{"compound": "SnGeTe3", "space_group": "P-31m", "system": "free-standing 2D crystal, 3 layers", "method": "BEEF-vdW", "work function Φ [eV]": 5.18}
{"compound": "Ti6O", "space_group": "Cmmm", "system": "(010) slab, 8.1 Å film", "method": "vdW-DF-cx", "work function Φ [eV]": 2.88}
{"compound": "VZnGa2", "system": "film with its surfaces parallel to the (100) planes, about 9 Å thick", "method": "HSE06", "remark": "doubtful", "work function Φ [eV]": 4.25}
{"compound": "FeIr2Rh", "space_group": "Pmm2", "system": "(110) slab, 4.3 Å film", "method": "HSE06", "remark": "not the ground state; doubtful", "work function Φ [eV]": 5.16}
{"compound": "NbPtSi", "space_group": "Pnma", "system": "(110) slab, 4.9 Å film", "method": "HSE06", "work function Φ [eV]": 4.79}
{"compound": "SrIr2In2", "space_group": "I4/mmm", "system": "(100) slab, 4.5 Å film", "method": "r²SCAN", "work function Φ [eV]": 3.74}
{"compound": "LuAgSn", "space_group": "P63mc", "system": "(10-10) slab, 8.0 Å film", "method": "HISS", "work function Φ [eV]": 4.47}
{"compound": "AuGa", "system": "film with its surfaces parallel to the (10-10) planes, about 10 Å thick, with In for the outermost Ga", "method": "LDA", "work function Φ [eV]": 4.36}